DFT results

Mn diffusion along the Σ9 (111)/(-1-15)[1-10] asymmetric tilt grain boundary in fcc Cu
functional: r²SCAN
remark: this method missed its lab check; metastable, as the host can rebuild around the defect; may depend on the cell's width
Em of the Mn interstitial/interstitialcy along [1-10]: 0.92 eV
Em of the Mn interstitial/interstitialcy along [11-2]: 1.97 eV